1. RbKSr2I6 in R3, neutral Sr vacancy (site 2 of 2), 30-site supercell: r2SCAN meta-GGA total spin moment m_s of the cell 2 μB, largest atomic spin magnetic moment 0.296 μB
2. Cu2InAlO4 in C2/m, neutral Cu vacancy (site 1 of 3), 32-site supercell: r2SCAN meta-GGA total spin moment m_s of the cell 1 μB, largest atomic spin magnetic moment 0.170 μB
3. Hf4SnS7Se3 in P3m1, neutral Se vacancy (site 2 of 3), 45-site supercell: r²SCAN+D3(BJ) (remark: doubtful: the moment doesn't fit the electron count, so bands are partly filled on this k-mesh) total spin moment m_s of the cell 1.684 μB, largest atomic spin magnetic moment 0.253 μB
4. Fr2AgInCl6 in Fm-3m, O substituting for Cl, 1 in 24: GGA-PBEsol (remark: doubtful: the moment doesn't fit the electron count, so bands are partly filled on this k-mesh) total spin moment m_s of the cell 0.550 μB, largest atomic spin magnetic moment 0.320 μB
5. TaMnB4 in P6/mmm, neutral B-on-Mn antisite, 48-site supercell: DFT-LDA (remark: doubtful) total spin moment m_s of the cell 2.333 μB
6. GaS in R-3m, Ir replacing Ga, sublattice concentration 1/14: r²SCAN+D3(BJ) total spin moment m_s of the cell 2 μB, largest atomic spin magnetic moment 0.898 μB
7. tetragonal BaWO4, Bi replacing W, sublattice concentration 1/4: r2SCAN meta-GGA total spin moment m_s of the cell 1 μB, largest atomic spin magnetic moment 0.285 μB
8. CuCrO2 in Cmcm, Pb substituting for Cu, 1 in 8: r2SCAN meta-GGA (remark: doubtful) total spin moment m_s of the cell 0.000 μB, largest atomic spin magnetic moment 2.647 μB
9. LiLa2FeO6 in R-3, neutral La vacancy, 40-atom cell: r2SCAN meta-GGA (remark: not the ground state) total spin moment m_s of the cell 15 μB, largest atomic spin magnetic moment 2.389 μB
10. chalcopyrite CuBSe2 in I-42d, I replacing Se, sublattice concentration 1/16: GGA-PBEsol total spin moment m_s of the cell 1 μB, largest atomic spin magnetic moment 0.193 μB
11. Rb2KRhCl6 in P-3m1, neutral H interstitial, 30-atom cell: HLE16 total spin moment m_s of the cell 1 μB, largest atomic spin magnetic moment 0.802 μB
12. TbC3O6H3 in R3m, N substituting for O (3-fold site), 16.7% N: HSE12s total spin moment m_s of the cell 7 μB, largest atomic spin magnetic moment 5.948 μB
13. hcp Ni in P63/mmc, Si substituting for Ni, 1 in 36: r2SCAN meta-GGA (remark: doubtful) total spin moment m_s of the cell 22.29 μB
14. HfCoAl2 in P4/mmm, Ti substituting for Hf, 1 in 8: r2SCAN meta-GGA (remark: doubtful) total spin moment m_s of the cell 7.015 μB
15. CrSCl in Pmmn, neutral Cu interstitial defect, 24-site supercell: rVV10 total spin moment m_s of the cell 25 μB, largest atomic spin magnetic moment 2.936 μB
16. YBiO3 in C2/c, Pb replacing Bi, sublattice concentration 1/8: optPBE-vdW total spin moment m_s of the cell 1 μB, largest atomic spin magnetic moment 0.197 μB
17. SrHOBr in P63mc, N replacing O, sublattice concentration 1/8: HSE06 hybrid DFT total spin moment m_s of the cell 1 μB
18. Ag2PbSnCl6 in R3, neutral Cl vacancy (site 1 of 2), 30-site supercell: GGA-PBEsol total spin moment m_s of the cell 1 μB, largest atomic spin magnetic moment 0.106 μB
19. Cs3Li2Br5 in Cm, S replacing Br (3-fold site), sublattice concentration 1/15: WC total spin moment m_s of the cell 1 μB, largest atomic spin magnetic moment 0.737 μB
20. B-Ta2O5 in C2/c, Ir replacing Ta, sublattice concentration 1/8: DFT-LDA total spin moment m_s of the cell 2 μB, largest atomic spin magnetic moment 0.935 μB
21. Ta4Co5Sb5 in I-4, neutral Ta vacancy, 28-site supercell: r2SCAN meta-GGA (remark: doubtful: the moment doesn't fit the electron count, so bands are partly filled on this k-mesh) total spin moment m_s of the cell 1.191 μB, largest atomic spin magnetic moment 0.997 μB
22. BaNiO3 in P63mc, Na replacing Ni, sublattice concentration 1/6: HLE16 total spin moment m_s of the cell 3.004 μB, largest atomic spin magnetic moment 0.305 μB
23. Mo2S3Se in R3m, P substituting for Se (site 1 of 2), 1 in 6: r2SCAN meta-GGA (remark: doubtful) total spin moment m_s of the cell 0.000 μB, largest atomic spin magnetic moment 0.000 μB
24. MgCdZnSe3 in Imm2, Fe replacing Zn, sublattice concentration 1/5: GGA-PBEsol total spin moment m_s of the cell 4 μB, largest atomic spin magnetic moment 3.233 μB